First-principles data

Crystal, Space group, Case, Method, Remark, Result
orthorhombic Nb₃V₂CN₄, Amm2, -, PET-MAD-S 1.6 (machine-learned potential), -, bulk modulus 266 GPa
orthorhombic Mg₂Cd₂SeTe₃, Amm2, -, GGA-PBEsol, -, electron band mass 0.12 m_0
Mn2AlAs3, P-6m2, -, GGA-PBEsol, -, volume 17 Å3/atom
Cs2PdI6, I4/mmm, -, r²SCAN, -, volume 43 Å3/atom
Co4Ni3Cu, Pmmm, at 4 GPa, GGA-PBE, -, DOS near EF (about ±0.2 eV) 1.163 states/eV per atom; spin polarisation near the Fermi level -73.13 %; maximum spin magnetic moment on a single atom 1.756 μ_B
rhombohedral In₃GaO₆, R3, -, PBE+D3(BJ), -, electron band mass 0.16 m_0
Nb3Ga2, P4/mbm, -, RPBE, -, DOS near EF (about ±0.2 eV) 0.409 states/eV per atom
rhombohedral TaWMoN₃, R3, under biaxial strain of +1.5% in the (0001) plane, r²SCAN, -, DOS near EF (about ±0.2 eV) 0.489 states/eV per atom; energy relative to the unstrained structure 9.387 meV/atom; mean in-plane normal stress in the tension-positive convention 9.686 GPa
rhombohedral CuIn, R-3m, in the unit cell of AuIn, LDA+SOC, -, DOS near EF (about ±0.2 eV) 0.426 states/eV per atom
hexagonal ZrCo₆Ge₃Si₃, P-6m2, under uniaxial strain of +0.8% in the [1-100] direction, DFT-LDA, -, DOS near EF (about ±0.4 eV) 0.666 states/eV per atom; energy relative to the unstrained structure 0.723 meV/atom; σ_uniaxial (tensile > 0) 2.446 GPa
tetragonal Ir₄SiGe₃, I4mm, -, r²SCAN, doubtful: it includes the strain energy of another functional's geometry, ΔHf -0.1 eV per atom
trigonal HfSnS₄, P-3m1, under 2 GPa, LDA+SOC, -, electron band mass 0.41 m_0
LuScTe2, R-3m, -, GGA-PBEsol, -, ΔHf -1.1 eV per atom
trigonal MgZnO₂, P3m1, -, GGA-PBE, -, volume 12 Å3/atom
monoclinic Ga₂Sb₂SeTe₅, Cm, -, r2SCAN+rVV10, doubtful: it includes the strain energy of another functional's geometry, ΔHf -0.2 eV per atom
rhombohedral NaLaS₂, R-3m, under 4.5 GPa, PBE+D3, -, volume 23 Å3/atom